Simulation summary

According to r²SCAN, InHg2Ca(110) [#225] (remark: on (110), next to Ca) has a barrier to splitting gaseous CO2 in r2SCAN of 0.64 eV, a barrier to splitting adsorbed CO2 in r2SCAN of 1.38 eV, a transition-state energy for splitting CO2 in r2SCAN of 0.64 eV and an energy of CO2's fragments side by side in r2SCAN of 0.50 eV.
According to r²SCAN, the (0001) surface of Na2Hg3In [P-6m2] (remark: on the Hg side of (0001), C nearest to Hg, O to Hg and Na) has a barrier to splitting gaseous CO2 in r2SCAN of 3.05 eV, a barrier to splitting adsorbed CO2 in r2SCAN of 3.14 eV, a transition-state energy for splitting CO2 in r2SCAN of 3.05 eV and an energy of CO2's fragments side by side in r2SCAN of 2.92 eV.
At the r²SCAN level, Bi2Ni3S2(110) [#199] (remark: on the second side of (110), C next to Ni, O to Bi and Ni) shows a barrier to splitting gaseous CO2 in r2SCAN of 0.73 eV, a barrier to splitting adsorbed CO2 in r2SCAN of 1.13 eV, a transition-state energy for splitting CO2 in r2SCAN of 0.73 eV and an energy of CO2's fragments side by side in r2SCAN of 0.20 eV.
At the r²SCAN level, the (001) surface of Ni8In3GaN2 [P21/m] (remark: on (001), nearest to Ni) shows a barrier to splitting gaseous CO2 in r2SCAN of 0.42 eV.
At the r²SCAN level, Cu3Li(0001) [#194] (remark: on the second side of (0001), C next to Cu, O to Cu and Li) shows a barrier to splitting gaseous CO2 in r2SCAN of 0.11 eV, a barrier to splitting adsorbed CO2 in r2SCAN of 1.01 eV, a transition-state energy for splitting CO2 in r2SCAN of 0.11 eV and an energy of CO2's fragments side by side in r2SCAN of -0.02 eV.
At the r²SCAN level, the (001) surface of MgNi8In3N2 [P2/m] (remark: on (001), with the saddle 0.34 eV below the gas) shows a barrier to splitting gaseous CO2 in r2SCAN of 0.00 eV.
According to r²SCAN, antiperovskite InNi3N(100) (remark: on the NiIn side of (100), C nearest to Ni, O to In) has a barrier to splitting gaseous CO2 in r2SCAN of 0.56 eV.
At the r²SCAN level, the (100) surface of Zr3As3Te [I-43m] (remark: on (100), next to Zr) shows a barrier to splitting gaseous CO2 in r2SCAN of 0.84 eV, a barrier to splitting adsorbed CO2 in r2SCAN of 1.16 eV, a transition-state energy for splitting CO2 in r2SCAN of 0.84 eV and an energy of CO2's fragments side by side in r2SCAN of 0.20 eV.